Calculated properties

Formula	Symmetry	Case	Theory	Surface energy [J/m2]
Nd₂NCl₃(100)	Pbcn, no. 60	terminated by Cl over Nd	r2SCAN	0.35
melilite-type Ba₂MgSi₂O₇(001)	-	terminated by 2 Ba over 2 O	r2SCAN	0.98